First-principles data

Bi2MgSnO6 (P21/c, No. 14); DFT-r2SCAN; net spin moment 0.00 μ_B/atom
orthorhombic zinc germanium nitride; r²SCAN+rVV10; net spin moment 0.00 μ_B/atom
Ca4MnO5 (I4/m, No. 87); r²SCAN+U; net spin moment 0.00 μ_B/atom
BiAl(BO3)2 (C2, No. 5); r²SCAN0; net spin moment 0.00 μ_B/atom
Cu2GeTe2S (Imm2, No. 44); DFT-r2SCAN; net spin moment 0.00 μ_B/atom
ordered GeTe0.5S0.5 (P21/m, No. 11); r²SCAN+rVV10; net spin moment 0.00 μ_B/atom
Pd7Zn (Fm-3m, No. 225); DFT-r2SCAN (remark: the magnetic order is undecided); net spin moment 0.14 μ_B/atom
Tl3In5Se8 (P422, No. 89); r²SCAN+rVV10; net spin moment 0.00 μ_B/atom